{"formula": "NiCu4", "sg": "I4/m, No. 87", "xc": "MS-B86bl", "volume [Å³ per atom]": 11.2}
{"formula": "HfSnS4", "sg": "P3m1", "case": "+3% uniaxial strain along [1-100]", "xc": "PET-OMat-S+D3(BJ) (machine-learned potential)", "energy relative to the unstrained cell [meV/atom]": 7.691, "uniaxial stress, positive in tension [GPa]": 3.615}
{"formula": "AgBaF3", "sg": "Pm-3m", "xc": "r2SCAN", "density [g/cm³]": 5.479, "mean distance to the nearest neighbour [Å]": 2.440, "lattice constant a [Å]": 4.508, "mean distance from the Ag site to its 6 nearest neighbours [Å]": 2.254}
{"formula": "In2AlGaB2P6", "sg": "P1", "xc": "AM05", "theoretical band gap [eV]": 0.52}
{"formula": "Na2PbBr4", "sg": "Cmmm, No. 65", "xc": "r2SCAN", "mean electron mass [electron masses]": 0.57}
{"formula": "Mg3MoO6", "sg": "R3, No. 146", "xc": "HSE06", "remark": "doubtful: it includes the strain energy of another functional's geometry", "energy of formation [eV per atom]": -2.44}
{"formula": "ZrSi2O6", "sg": "P-31m", "xc": "r2SCAN", "volume [Å³ per atom]": 9.4}
{"formula": "CaGe3S4", "sg": "Pm, No. 6", "case": "(010) plane strained biaxially by +2.4%", "xc": "evGW0@r²SCAN", "theoretical smallest direct gap [eV]": 1.195}
{"formula": "CrWPt8Pd2", "sg": "Fmmm", "xc": "HSE06", "density of states within about 0.4 eV of the Fermi level [states/eV per atom]": 0.650, "spin polarisation near the Fermi level [%]": 28.41, "largest spin moment on one atom [μB]": 3.323, "energy of mixing from WPt4Pd and CrPt4Pd in the Pmmm structure [meV/atom]": 7.466}
{"formula": "InAl2PAs2", "sg": "Cm, No. 8", "xc": "PBEsol", "remark": "without LO-TO splitting", "top optical phonon [cm⁻¹]": 412}
{"formula": "SiSSe", "sg": "Ima2, No. 46", "case": "pressurized to 8 GPa", "xc": "HSE06+D3", "theoretical smallest direct gap [eV]": 3.056}
{"formula": "ZrSi2", "sg": "Cmmm, No. 65", "xc": "mBEEF", "density of states within about 0.2 eV of the Fermi level [states/eV per atom]": 0.282, "energy relative to the Cmcm structure [meV/atom]": 106.1}